Calculated properties

Q: What does HSE06 give for a neutral Al vacancy (next to 4 Sb) in Ga2Al3As3Sb2 [Imm2] (30-atom cell, from the pure elements) (remark: doubtful: it includes the strain energy of another functional's geometry)?
A: The energy of formation is 2.83 eV.

Task: estimate the PBEsol result for C15 Bi2Rb.
Answer: unit cell dimension a 9.494 Å
When Bi2Rb (Fd-3m) is measured, a = 9.601 Å (C15 Cu2Mg type).

Task: estimate the r²SCAN+rVV10 result for GaCd4P7 [P1] (dopants on nearby sites) (remark: doubtful: it includes the strain energy of another functional's geometry).
Answer: E(pair) − E(isolated defects) 0.002 eV

Task: estimate the r2SCAN result for the (100) face of YMg5Ca2 [I4/mmm] (10.7-Å-thick slab).
Answer: E_vac − E_F 3.35 eV

Task: estimate the r2SCAN result for a Vac_Rb^{0} center in layered perovskite NiRb2F4 (28 atoms per supercell, pure elements as reference).
Answer: energy of formation 4.95 eV

Q: What does r²SCAN+rVV10 give for a Co_Ni center (next to 4 Ni and 8 Pt) in PtNi [C2/m] (site fraction 1/16) (remark: doubtful: it includes the strain energy of another functional's geometry)?
A: The ΔE_sub is -0.08 eV.

Q: What does PET-OMat-S (machine-learned potential) give for ordered MnAl0.5Ga0.5Ge [Imma]?
A: The volume is 15.0 Å3/atom.

Q: What does rev-vdW-DF2 give for LaZr15Si8 [Imm2]?
A: The density of states within about 0.4 eV of the Fermi energy is 0.681 states/eV per atom.

Q: What does r2SCAN give for an Y atom occupying a Mn lattice site in Heusler Co₂MnGe (1 in 8)?
A: The unit cell dimension a is 5.749 Å, the average of the 8 shortest interatomic distances from the doping site is 2.588 Å and the change in average atomic volume is 3.395 %.

Task: estimate the PBEsol result for a Vac_Al^{0} center (4-fold site) in Al4CoIr2La [R-3m] (supercell of 32 atoms).
Answer: density of states within about 0.4 eV of the Fermi energy 0.526 states/eV per atom

Task: estimate the r2SCAN result for Ba3LaAu4 [P4/mmm].
Answer: unit cell dimension a 3.927 Å and cell parameter along the c axis 15.79 Å

Q: What does HSE06 give for the (11-20) face of Hf4GePN2 [P-6m2] (6.6-Å-thick slab)?
A: The computed E_gap is 0.00 eV.

Task: estimate the PET-MAD-S 1.6 (machine-learned potential) result for a Zn_Al center (next to 6 Al, 2 Cu, 1 Mo and 3 W) in ordered W1.5Mo0.5CuAl5 [P4/mmm] (site fraction 1/20).
Answer: ΔE_sub 0.68 eV

Task: estimate the rMS-RPBEl result for a Vac_Sc^{0} center in Ag4HfSc [P4/mmm] (supercell of 24 atoms).
Answer: density of states within about 0.4 eV of the Fermi energy 0.510 states/eV per atom

Task: estimate the rev-vdW-DF2 result for an isolated sheet of ScSCl [Pmmn] (2 layers thick).
Answer: cleavage energy 0.23 J/m^2

Q: What does r²SCAN+D3(BJ) give for NbSn2Se3S3 [Cm]?
A: The density is 5.069 g/cc, the average nearest-neighbor distance ⟨d_NN⟩ is 2.553 Å, the unit cell dimension a is 13.64 Å, the b lattice parameter is 3.653 Å, the cell parameter along the c axis is 9.009 Å and the β (conventional cell) is 104.5 °.